## Si4O5N2 glass, over 5 realizations of a 110-atom cell
PBE0-D3(BJ) on r2SCAN+rVV10 geometries results
remark: a learned potential made the glass
calculated median gap at Γ with tail states: 6.07 eV

## Ga2O3 glass, over 5 realizations of a 105-atom cell
PBE0-D3(BJ) on r2SCAN+rVV10 geometries results
remark: a learned potential made the glass
calculated median gap at Γ with tail states: 4.38 eV